Simulation summary

## Li2PbSSe2 [Cmc21]
GGA-PBEsol results
modulus of rigidity (Hill average): 8.90 GPa
Young's modulus (Voigt–Reuss–Hill average): 24.10 GPa
Hill-averaged Poisson ratio: 0.354
longitudinal sound speed in the polycrystalline material: 2.939 km/s
shear sound speed (polycrystalline): 1.397 km/s

## YScIn2N4 [I-4m2]
GGA-PBEsol results
modulus of rigidity (Hill average): 101.3 GPa
Young's modulus (Voigt–Reuss–Hill average): 255.7 GPa
c11: 283.6 GPa
c12: 104.3 GPa
c13: 132.4 GPa

## In5NAs4 [Imm2]
PET-OMat-S (machine-learned potential) results
modulus of rigidity (Hill average): 26.29 GPa
Young's modulus (Voigt–Reuss–Hill average): 67.85 GPa
Hill-averaged Poisson ratio: 0.291
Vickers hardness HV from an empirical formula: 3.969 GPa
longitudinal sound speed in the polycrystalline material: 3.990 km/s
shear sound speed (polycrystalline): 2.168 km/s

## WMoIrAl [Pmmm]
PET-OMat-S (machine-learned potential) results
modulus of rigidity (Hill average): 95.28 GPa
Young's modulus (Voigt–Reuss–Hill average): 253.0 GPa
Hill-averaged Poisson ratio: 0.328
longitudinal sound speed in the polycrystalline material: 5.205 km/s
shear sound speed (polycrystalline): 2.634 km/s
elastic-constant Debye temperature TD: 355.8 K

## Cd2Ga2S5 [P-3m1]
rVV10 results
modulus of rigidity (Hill average): 20.63 GPa
Young's modulus (Voigt–Reuss–Hill average): 53.88 GPa
c11: 92.68 GPa
c12: 41.74 GPa
c13: 23.42 GPa
c33: 65.34 GPa

## cristobalite-like BPO4, under 8 GPa pressure
PET-OMAD-S (machine-learned potential) results
modulus of rigidity (Hill average): 67.69 GPa
Young's modulus (Voigt–Reuss–Hill average): 161.6 GPa
c11: 176.1 GPa
c12: -10.89 GPa
c13: 78.91 GPa
c33: 194.9 GPa

## Cs3K3Br2ClI3 [Cm]
GGA-PBEsol results
modulus of rigidity (Hill average): 5.95 GPa
Young's modulus (Voigt–Reuss–Hill average): 15.39 GPa
largest normal-mode wavenumber at the simulation cell's Brillouin-zone center: 114.5 cm-1
E_mix (ref. CsKBrI and CsKClI, both R3m): 0.924 meV per atom
Hill-averaged Poisson ratio: 0.292
longitudinal sound speed in the polycrystalline material: 2.421 km/s

## AgNbSe3 [Cmcm]
PET-OMat-S (machine-learned potential) results
modulus of rigidity (Hill average): 24.57 GPa
Young's modulus (Voigt–Reuss–Hill average): 65.32 GPa
Hill-averaged Poisson ratio: 0.330
longitudinal sound speed in the polycrystalline material: 3.799 km/s
shear sound speed (polycrystalline): 1.915 km/s
elastic-constant Debye temperature TD: 229.2 K

## Ga3AlN2Sb2 [Cm]
PET-OMAD-S (machine-learned potential) results
modulus of rigidity (Hill average): 21.50 GPa
Young's modulus (Voigt–Reuss–Hill average): 54.84 GPa
Hill-averaged Poisson ratio: 0.275
longitudinal sound speed in the polycrystalline material: 3.613 km/s
shear sound speed (polycrystalline): 2.012 km/s
elastic-constant Debye temperature TD: 246.4 K

## Ti2HgCl4 [C2/m]
PET-OMAD-S+D3(BJ) (machine-learned potential) results
modulus of rigidity (Hill average): 12.72 GPa
Young's modulus (Voigt–Reuss–Hill average): 32.10 GPa
Hill-averaged Poisson ratio: 0.261
longitudinal sound speed in the polycrystalline material: 2.905 km/s
shear sound speed (polycrystalline): 1.652 km/s
elastic-constant Debye temperature TD: 194.3 K

## Sc3Pb [Pm-3m]
PET-OMat-S (machine-learned potential) results
modulus of rigidity (Hill average): 28.97 GPa
Young's modulus (Voigt–Reuss–Hill average): 73.63 GPa
c11: 78.90 GPa
c12: 40.81 GPa
c44: 38.39 GPa
Hill-averaged Poisson ratio: 0.271

## Zr6C [P-31m]
PET-MAD-S 1.6 (machine-learned potential) results
modulus of rigidity (Hill average): 49.80 GPa
Young's modulus (Voigt–Reuss–Hill average): 125.8 GPa
c11: 162.6 GPa
c12: 53.94 GPa
c13: 48.33 GPa
c33: 169.8 GPa

## V4GePN2 [P-6m2]
PET-OMat-S (machine-learned potential) results
modulus of rigidity (Hill average): 96.13 GPa
Young's modulus (Voigt–Reuss–Hill average): 246.4 GPa
c11: 284.4 GPa
c12: 122.7 GPa
c13: 139.5 GPa
c33: 326.3 GPa

## MgSn2WO6 [R3]
PET-OMat-S (machine-learned potential) results
remark: doubtful
modulus of rigidity (Hill average): 27.98 GPa
Young's modulus (Voigt–Reuss–Hill average): 74.69 GPa
c11: 150.4 GPa
c12: 70.73 GPa
c13: 28.48 GPa
c33: 132.5 GPa

## La2AlCd [P4/mmm]
PET-OMat-S (machine-learned potential) results
modulus of rigidity (Hill average): 25.00 GPa
Young's modulus (Voigt–Reuss–Hill average): 63.40 GPa
c11: 63.69 GPa
c12: 33.27 GPa
c13: 37.64 GPa
c33: 65.60 GPa

## Ca2RuIrGaSi [Pmm2]
PET-MAD-S 1.6 (machine-learned potential) results
modulus of rigidity (Hill average): 22.73 GPa
Young's modulus (Voigt–Reuss–Hill average): 53.72 GPa
Hill-averaged Poisson ratio: 0.182
longitudinal sound speed in the polycrystalline material: 3.064 km/s
shear sound speed (polycrystalline): 1.911 km/s
elastic-constant Debye temperature TD: 227.4 K